Computed values

When Sn2OBr2 (C2/m) is calculated with vdW-DF (remark: doubtful: it relaxed to a cell whose proportions differ from the given one's by over 8%), the orientationally averaged effective hole mass (harmonic average) is 0.888 m₀.
We ran r2SCAN on Cd4HgS4Se (R3m) and found that its lowest zone-center optical phonon frequency (negative if imaginary) is 21.01 1/cm.
When CdGaAlSSe3 (P1) is calculated with SevenNet-0 (machine-learned potential), the bulk elastic modulus is 30 GPa.
We ran r2SCAN on RbKTl2Br2Cl2 (P2/m) and found that its mean atomic volume is 36.1 Å^3/atom.
When HfAuMg2 (F-43m) is calculated with LDA (remark: without LO-TO splitting), the highest optical phonon frequency at Γ is 295 1/cm.
When PbAl2HfSe6 (R-3) is calculated with PBEsol, the mean atomic volume is 26.1 Å^3/atom.
When Ag4TiTe4 (I-42m) ((110) in-plane biaxial strain of -1.5%) is calculated with HSE06, the calculated minimum vertical band gap is 1.871 eV, the energy difference ΔE with respect to the unstrained lattice is 2.763 meV atom⁻¹ and the mean in-plane stress σ∥ (positive = tensile) is -0.991 GPa.
We ran DD-RSH-CAM on InGeS3 (P-31m) and found that its calculated minimum vertical band gap is 2.989 eV.